Computed values

PCl3 adsorbate on a distorted, bare cubic TaN(100) slab, coverage 0.65 per nm², reacted: split into P (on N and Ta) and 3 × Cl (on Ta), 3 P-Cl bonds opened
functional: vdW-DF2
remark: may include a relaxation of the slab itself; the thin slab distorts; the surface is metastable, as it has a lower form
shortest bond from adsorbate Cl to surface Ta: 2.40 Å